DFT-r2SCAN run on (10-10)-oriented Y4Zn3Al surface (space group R-3m, #166), film thickness 5.8 Å finished: workfunction = 3.26 eV